A sheet of In4TeSeS2 (+2% uniaxial strain in its plane, at right angles to a shortest lattice vector) was studied in optB86b-vdW, where its hole mass (harmonic mean over directions) equals 0.271 m_e.
Sc₃C₂Cl (P-3m1) was studied in GGA-PBE (remark: doubtful), where its hole mass (harmonic mean over directions) equals 0.401 m_e.
Within GGA-PBEsol, CuTi (P-6m2) (biaxially strained by -0.8% in the (0001) plane) is found to have a strain normal to the (0001) plane of 0.504 %.
ordered In₀.₅Al₀.₅ (R-3m) was studied in optB88-vdW, where its density of states within about 0.2 eV of the Fermi level equals 0.458 states/eV per atom.
Cu₅GdMg (Pnma) was studied in PBE+U, where its largest spin moment on one atom equals 6.930 μB.
Within r²SCAN, PtMn (P4/mmm) (remark: not the ground state) is found to have a longitudinal speed of sound in a polycrystal of 4.601 km/s, a transverse speed of sound in a polycrystal of 2.426 km/s and an elastic Debye temperature of 327.3 K.
α-silicon nitride was studied in GFN1-xTB (tight binding), where its electron effective mass equals 0.85 m_e. Measurements on Si3N4 (amorphous) find an electron mass of 0.5 m_e (film, approximate value).
SnIn₂Ag (Cmmm) was studied in GGA-PBE, where its formation energy equals 0.09 eV/atom.